First-principles data

r2SCAN+SOC run on Co₂PdTa₄Se₁₂ (space group C2/m, no. 12), r²SCAN geometry, b < a < c setting (remark: without dispersion, so weakly bound layers or chains may lie too far apart; its Fermi surface is small, so slight doping could change this greatly) finished: product ρλ of resistivity and mean free path (constant mean free path, from the conductivity's mean over directions) = 187 ×10⁻¹⁶ Ω m²